Simulation summary

formula  symmetry  method  Re ε_r at 633 nm wavelength  imaginary part of the dielectric constant at a wavelength of 633 nm
CaMg5Au6  #10  DFT-r2SCAN  -25  11
Hf3Ru4Sn  #47  DFT-r2SCAN  12  20